Simulation summary

formula	space group	theory	nearest neighbours (Pt–Al) [Å]	nearest neighbours (Pt–Au) [Å]
Pt2AuAl	P4/mmm	r²SCAN	2.77	2.77